DFT results

We ran HSE06 + SOC on Cd4Te3Se [R3m] and found that its undoped Seebeck coefficient (600 K) is -478 μV/K and its undoped Seebeck coefficient (900 K) is -349 μV/K.
We ran r²SCAN + SOC on ZnPt3O6 [Cmmm] (remark: The undoped crystal's own electrons and holes change the coefficient by 10 μV/K or more up to 10¹⁹ per cm³ at 600 K and up to 10²⁰ at 900 K, and the second set's often at heavier doping and lower temperature too. Those values hang on the gap, and on giving electrons and holes the same relaxation time. r2SCAN usually makes a gap too narrow. HSE06 gives these bands a gap of 1.12 eV) and found that its undoped Seebeck coefficient (300 K) is 544 μV/K, its undoped Seebeck coefficient (600 K) is 316 μV/K and its undoped Seebeck coefficient (900 K) is 223 μV/K.
We ran r²SCAN + SOC on ScNbNi2Sn2 [R3m] (remark: The undoped crystal's own electrons and holes change the coefficient by 10 μV/K or more up to 10¹⁹ per cm³ at 600 K and up to 10²⁰ at 900 K, and the second set's often at heavier doping and lower temperature too. Those values, of which some even have their sign reversed, hang on the gap, and on giving electrons and holes the same relaxation time. HSE06 gives these bands a gap of 0.60 eV) and found that its undoped Seebeck coefficient (a, 300 K) is -98 μV/K, its undoped Seebeck coefficient (a, 600 K) is -84 μV/K, its undoped Seebeck coefficient (a, 900 K) is -69 μV/K, its undoped Seebeck coefficient (c, 300 K) is -888 μV/K, its undoped Seebeck coefficient (c, 600 K) is -547 μV/K and its undoped Seebeck coefficient (c, 900 K) is -391 μV/K.
We ran HSE06 + SOC on BiInTe2 [R3m] and found that its undoped Seebeck coefficient (300 K) is 13 μV/K, its undoped Seebeck coefficient (600 K) is 16 μV/K and its undoped Seebeck coefficient (900 K) is 13 μV/K.